a mean-field microkinetic model on optB88-vdW//rev-vdW-DF2 (worse than guessing on published processes) predicts that thermal ALD of ruthenium on the Ru(0001) surface by alternating exposures to first Ru(1,5-cyclooctadiene)(CO)3 and then H2O (doses: 10 Pa for 2 s then 100 Pa for 10 s, with 5 s purges, cod: 1,5-cyclooctadiene) (remark: this model missed its lab check; the model has no sink for the precursor's carbon, so any that stays limits growth; no sign that the precursor is stable) has an upper temperature limit of the ALD window (scanned from 50 to 400 °C) of 400 °C.